With DFT (r2SCAN), we obtain for Li3IrO4 (Cmmm, #65) a density of 6.40 g cm⁻³, an E_compound − E_competing phases of 9 meV/atom and an atomization energy per atom of 4.55 eV per atom.